First-principles data

AuCuBr2 [P3m1] by PET-OMat-S (machine-learned potential) -> lowest optical phonon frequency at Γ (imaginary shown as negative) -34.44 cm⁻¹
HfPtS4 [P2/m] by PET-MAD-S 1.6+D3(BJ) (machine-learned potential) -> lowest optical phonon frequency at Γ (imaginary shown as negative) -27.59 cm⁻¹
WCoNiPdSi8 [R3m] by PET-OMat-S (machine-learned potential) -> lowest optical phonon frequency at Γ (imaginary shown as negative) 60.58 cm⁻¹
HfZr3Ti2N6 [Amm2] by MACE-MPA-0 (machine-learned potential) -> lowest optical phonon frequency at Γ (imaginary shown as negative) 114.1 cm⁻¹
In5P2As2Sb [R3m] by SevenNet-0 (machine-learned potential) -> lowest optical phonon frequency at Γ (imaginary shown as negative) 24.33 cm⁻¹
OsIrTe4 [P2/m] by rVV10 -> lowest optical phonon frequency at Γ (imaginary shown as negative) -54.52 cm⁻¹
SnSi5 [P3m1] by PBE+rVV10L -> lowest optical phonon frequency at Γ (imaginary shown as negative) 63.65 cm⁻¹
hcp copper, uniaxial strain ε = +2% along [11-20] by MACE-MPA-0 (machine-learned potential) -> lowest optical phonon frequency at Γ (imaginary shown as negative) 100.2 cm⁻¹
InB3N4 [P-6m2] by DFT (PBE) -> lowest optical phonon frequency at Γ (imaginary shown as negative) -545.1 cm⁻¹
YSc2N3 [P-3m1], uniaxial strain ∥ [0001]: +2%, transverse dimensions constant by r2SCAN meta-GGA -> lowest optical phonon frequency at Γ (imaginary shown as negative) 139.1 cm⁻¹
AlCu [P-6m2], +2.4% biaxial strain in (0001), no Poisson relaxation by EAM (force field) (remark: doubtful: it relaxed to a cell whose proportions differ from the given one's by over 8%) -> lowest optical phonon frequency at Γ (imaginary shown as negative) 121.4 cm⁻¹
MoPb2 [P6222] by DFT (PBEsol) -> lowest optical phonon frequency at Γ (imaginary shown as negative) 49.58 cm⁻¹